Calculated properties

At the rev-vdW-DF2 level, CH3N(CH2)CH2CH2N(CH3)CH3 adsorbed on Al/Co-terminated CoAl(110) precovered with 2.2 I per nm² (0.91 nm² cell) shows a C-C bond length within the adsorbate of 1.53 Å.